Computed values

Compound; System; Functional; Remark; Result
a-InZnO (In:Zn = 1:3); "O atom (bonded to 2 In and 2 Zn; 3.90 Å from the defect) (the lower in coupling of 2 such) at an O vacancy with one H 4.1 Å away (charge -1; as H on metal; the missing O was bonded to 1 In and 3 Zn; the metals nearest to the vacant site are In at 1.4 Å, Zn at 1.8 Å, Zn at 2.1 Å, Zn at 2.7 Å and Zn at 3.3 Å)"; HSE06 on r²SCAN geometries; "such values missed their lab check; a learned potential made the glass; it may ionize in a larger cell; metals trap two of the electrons, and in HSE06 such forms are almost never as stable as charge +1; the sign means little, as η is near 1"; quadrupole coupling C_Q of ¹⁷O -2.86 MHz
amorphous In-Ga-Zn-O (In:Ga:Zn = 1:2:1); "O atom (bonded to 2 Ga and 1 Zn; 3.04 Å from the defect) at interstitial H (charge -1; as H on metal; nearest metals Ga at 1.6 Å, In at 2.1 Å, Zn at 2.9 Å, Zn at 3.4 Å and Zn at 3.4 Å)"; r2SCAN; "such values missed their lab check; a learned potential made the glass; usually not the lowest form at this charge; includes a lasting rearrangement of the glass"; "quadrupole coupling C_Q of ¹⁷O 5.78 MHz; field-gradient asymmetry η 0.42"
a-InGaO (In:Ga = 3:1); "O atom (bonded to 3 In and 1 Ga; 3.16 Å from the defect) at interstitial H (charge +1; as a hydroxyl; nearest metals Ga at 2.5 Å, In at 2.5 Å, Ga at 2.7 Å, In at 2.7 Å and Ga at 3.0 Å)"; LAK on r²SCAN geometries; "such values missed their lab check; a learned potential made the glass; includes a lasting rearrangement of the glass"; quadrupole coupling C_Q of ¹⁷O -1.73 MHz
a-InGaO (In:Ga = 1:1); "O atom (bonded to 3 In and 1 Ga; to 2 In and 1 Ga without the defect; 2.92 Å from the defect) at an O vacancy with one H 3.7 Å away (charge -1; as H on metal; the missing O was bonded to 1 In and 2 Ga; the metals nearest to the vacant site are In at 1.5 Å, In at 2.0 Å, In at 2.4 Å, In at 3.3 Å and Ga at 3.3 Å)"; LAK on r²SCAN geometries; "such values missed their lab check; a learned potential made the glass; it may ionize in a larger cell; metals trap two of the electrons, and in HSE06 such forms are almost never as stable as charge +1"; quadrupole coupling C_Q of ¹⁷O 1.25 MHz
amorphous In-Ga-Zn oxide (In:Ga:Zn = 3:1:1); O atom (bonded to 3 In and 1 Ga at 2.00 to 2.31 Å), defect-free, quenched sample 7; r2SCAN; "such values missed their lab check; a learned potential made the glass"; "quadrupole coupling C_Q of ¹⁷O -1.99 MHz; field-gradient asymmetry η 0.82"
a-GaZnO (Ga:Zn = 1:5); "O atom (bonded to 1 Ga and 2 Zn; 3.79 Å from the defect) at interstitial H (charge -1; as a hydroxyl; nearest metals Ga at 2.2 Å, Ga at 2.5 Å, Zn at 2.6 Å, Zn at 2.6 Å and Zn at 2.9 Å)"; r2SCAN; "such values missed their lab check; a learned potential made the glass; it may ionize in a larger cell; metals trap two of the electrons, and in HSE06 such forms are almost never as stable as charge +1"; "quadrupole coupling C_Q of ¹⁷O -4.80 MHz; field-gradient asymmetry η 0.62"
a-InGaO (In:Ga = 1:2); "O atom (bonded to 1 In and 2 Ga; 2.72 Å from the defect) at an O vacancy holding one H (charge -1; as H on metal; the missing O was bonded to 1 In and 3 Ga; nearest metals Ga at 1.4 Å, Ga at 2.0 Å, Ga at 2.3 Å, In at 3.1 Å and Ga at 3.3 Å)"; HSE06 on r²SCAN geometries; "such values missed their lab check; a learned potential made the glass; metals trap two of the electrons, and in HSE06 such forms are almost never as stable as charge +1"; quadrupole coupling C_Q of ¹⁷O 4.81 MHz
amorphous In-Ga-Zn-O (In:Ga:Zn = 3:2:1); "O atom (bonded to 2 In and 1 Ga; 2.84 Å from the defect) at an O vacancy holding two H (charge 0; as two H on metals; the missing O was bonded to 2 In and 1 Ga; nearest metals Ga at 2.0 Å, In at 2.0 Å, In at 2.2 Å, Ga at 3.2 Å and Ga at 3.4 Å)"; r2SCAN; "such values missed their lab check; a learned potential made the glass"; "quadrupole coupling C_Q of ¹⁷O 4.69 MHz; field-gradient asymmetry η 0.12"
amorphous Ga₂O₃; O atom (bonded to 3 Ga at 1.84 to 2.14 Å), quenched sample no. 8, free of defects; HSE06 on r²SCAN geometries; "such values missed their lab check; a learned potential made the glass"; quadrupole coupling C_Q of ¹⁷O 4.96 MHz
a-InGaO (In:Ga = 1:5); "O atom (bonded to 2 In and 2 Ga; to 3 In and 1 Ga without the defect; 2.51 Å from the defect) at interstitial H (charge -1; as a hydroxyl; nearest metals Ga at 2.4 Å, Ga at 2.7 Å, In at 2.7 Å, Ga at 2.8 Å and In at 3.2 Å)"; HSE06 on r²SCAN geometries; "such values missed their lab check; a learned potential made the glass; it may ionize in a larger cell; metals trap two of the electrons, and in HSE06 such forms are almost never as stable as charge +1; the sign means little, as η is near 1"; quadrupole coupling C_Q of ¹⁷O 1.42 MHz
a-GaZnO (Ga:Zn = 1:1); O atom (bonded to 3 Ga at 1.85 to 2.04 Å), quenched sample no. 7, free of defects; HSE06 on r²SCAN geometries; "such values missed their lab check; a learned potential made the glass"; quadrupole coupling C_Q of ¹⁷O 3.55 MHz
amorphous In-Ga-Zn-O (In:Ga:Zn = 10:1:1); "O atom (bonded to 4 In; 2.92 Å from the defect) at an O vacancy holding one H (charge -1; as H on metal; the missing O was bonded to 3 In; nearest metals In at 1.8 Å, In at 2.2 Å, In at 2.2 Å, In at 2.9 Å and In at 3.6 Å)"; r2SCAN; "such values missed their lab check; a learned potential made the glass; it may ionize in a larger cell; metals trap two of the electrons, and in HSE06 such forms are almost never as stable as charge +1"; "quadrupole coupling C_Q of ¹⁷O 2.92 MHz; field-gradient asymmetry η 0.15"
amorphous In-Ga-Zn oxide (In:Ga:Zn = 2:1:3); "O atom (neighbours Ga at 1.84 Å (which has 4 O), Zn at 2.13 Å (4 O), In at 2.24 Å (5 O), In at 2.57 Å (6 O); 2.79 Å from the defect) at an O vacancy holding one H (charge +1; as H on metal; the missing O was bonded to 1 Ga and 3 Zn; nearest metals Zn at 1.8 Å, Zn at 2.0 Å, Zn at 2.3 Å, Ga at 2.9 Å and Zn at 3.4 Å)"; HSE06 on r²SCAN geometries; "such values missed their lab check; a learned potential made the glass"; "quadrupole coupling C_Q of ¹⁷O 4.84 MHz; field-gradient asymmetry η 0.67"
amorphous In-Ga-Zn-O (In:Ga:Zn = 2:3:1); "O atom (bonded to 2 In and 1 Ga; 1.91 Å from the defect) at interstitial H (charge -1; as a hydroxyl; nearest metals Ga at 2.5 Å, In at 2.6 Å, In at 2.7 Å, In at 3.0 Å and In at 3.2 Å)"; r2SCAN; "such values missed their lab check; a learned potential made the glass; it may ionize in a larger cell; metals trap two of the electrons, and in HSE06 such forms are almost never as stable as charge +1"; "quadrupole coupling C_Q of ¹⁷O 3.56 MHz; field-gradient asymmetry η 0.57"
a-GaZnO (Ga:Zn = 5:1); O atom (bonded to 3 Ga at 1.85 to 1.97 Å), quenched sample no. 3, free of defects; HSE06 on r²SCAN geometries; "such values missed their lab check; a learned potential made the glass"; quadrupole coupling C_Q of ¹⁷O 3.64 MHz
amorphous In-Ga-Zn-O (In:Ga:Zn = 5:1:3); "O atom (bonded to 2 In and 2 Zn; 2.73 Å from the defect) at an O vacancy (charge +2; the missing O was bonded to 2 In and 2 Zn; nearest metals In at 2.3 Å, In at 2.5 Å, Zn at 2.5 Å, Zn at 2.7 Å and Zn at 2.8 Å)"; LAK on r²SCAN geometries; "such values missed their lab check; a learned potential made the glass; includes a lasting rearrangement of the glass"; quadrupole coupling C_Q of ¹⁷O -3.36 MHz